We ran r²SCAN on Fe8Pt2NiPd (No. 12) and found that its net moment is 2.07 μB per atom. We ran r2SCAN+rVV10 on Sc2Mn2PbSi (No. 74) and found that its net moment is 1.24 μB per atom. We ran SOGGA on Ru3Rh3Co (No. 160) and found that its net moment is 0.28 μB per atom. When the (110) facet of Y2V2O7 (No. 12) (10.7 Å thick film) is calculated with r2SCAN+D3(BJ), the net moment is 0.18 μB per atom.